LDA predicts that LiSi2N3 [Cmc21] (+2.25% [100]/[001] shear strain) has a mean nearest-neighbour (NN) spacing of 1.761 Å, a minimum first-shell coordination distance d_min of Li of 2.028 Å and a maximum first-shell Li–neighbour separation r_max of 2.175 Å.